formula	case	method	remark	result
C substituting for O together with added F near the amorphous SiO₂/amorphous InGaZnO₄ interface (structural model 2)	6.6 Å into the amorphous InGaZnO4 from interface 1	HISS	one site in one model; includes a wider rearrangement of the stack; an unsure charge correction; not checked against measurements	energy required to remove the F atom to a free neutral atom at fixed defect charge +3 6.02 eV; F binding energy with E_F at the valence band edge of a-InGaZnO₄ (free-atom reference, positive = bound) 1.09 eV; energy gain on capture of a free F atom (positive if bound), Fermi level at the centre of the a-InGaZnO₄ gap 2.86 eV; E_bind of F (isolated-atom reference, positive = stable against loss of the atom), E_F at the amorphous InGaZnO₄ CBM 2.53 eV
C dangling bond with three Si neighbors and an added F atom near the polar 4H-SiC/SiO₂ interface in model 3	0.9 Å into the 4H-SiC from interface 2, the C face, (000-1), of 4H-SiC against SiO2	DFT (r2SCAN)	one site in one model; the site was built around H, so may be tight; a lower structure may be missing; not checked against measurements	energy required to remove the F atom to a free neutral atom at fixed defect charge 0 4.09 eV; binding energy relative to an isolated F atom (positive if bound) with the Fermi level at the 4H-SiC valence band maximum 4.09 eV; BE w.r.t. free F atom (positive = bound, midgap E_F in 4H-SiC) 4.09 eV; binding energy relative to an isolated F atom with the Fermi level at the conduction band minimum of 4H-SiC (positive = bound) 2.90 eV
N on O's site with added F near the interface of amorphous Al2O3 on amorphous InGaZnO4	6.5 Å into the amorphous InGaZnO4 from interface 1	HISS	one site in one model; includes a wider rearrangement of the stack; not checked against measurements	energy required to remove the F atom to a free neutral atom at fixed defect charge +2 2.55 eV; energy required to remove the F atom to a free neutral atom at fixed defect charge 0 4.17 eV